{"compound": "Ba3GaBi", "space_group": "C2/m, #12", "method": "r2SCAN+rVV10", "normalized volume derivative of the magnetic moment, (V/M)(dM/dV)": 0.79, "K [GPa]": 19.7}
{"compound": "Co2FeAl", "space_group": "P4/mmm, #123", "method": "DFT-r2SCAN", "normalized volume derivative of the magnetic moment, (V/M)(dM/dV)": 0.40, "K [GPa]": 198}
{"compound": "ZrTiSi", "space_group": "I4/mmm, #139", "method": "DFT-r2SCAN", "normalized volume derivative of the magnetic moment, (V/M)(dM/dV)": 1.29, "K [GPa]": 133}
{"compound": "La2YCo9", "space_group": "R-3m, #166", "method": "DFT-r2SCAN", "normalized volume derivative of the magnetic moment, (V/M)(dM/dV)": 0.86, "K [GPa]": 109}
{"compound": "Sc5Cr2C7", "space_group": "Cmmm, #65", "method": "DFT-r2SCAN", "normalized volume derivative of the magnetic moment, (V/M)(dM/dV)": 4.85, "K [GPa]": 153}
{"compound": "CaLa2Co4Ga2", "space_group": "C2/m", "method": "DFT-r2SCAN", "normalized volume derivative of the magnetic moment, (V/M)(dM/dV)": 1.12, "K [GPa]": 72.1}
{"compound": "Ti2Ni2IrPdAl2", "space_group": "P-4m2, #115", "method": "DFT-r2SCAN", "normalized volume derivative of the magnetic moment, (V/M)(dM/dV)": 2.81, "K [GPa]": 189}
{"compound": "Nb2Mn3Fe", "space_group": "C2, #5", "method": "DFT-r2SCAN", "normalized volume derivative of the magnetic moment, (V/M)(dM/dV)": 1.84, "K [GPa]": 127}